[rev-vdW-DF2] Ir(acac)(CO)2* → Ir(CO)2* + acac* on Ir(211) with 5.5 H per nm² preadsorbed, 1.82 nm² cell, acac: acetylacetonate: breaking Ir-O bond distance at the TS = 3.05 Å, imaginary frequency of the transition state (magnitude, rigid slab) = 59 cm⁻¹, net Bader charge of the adsorbate at the transition state = -0.32 e, zero-point vibrational energy correction to the forward reaction barrier = -0.04 eV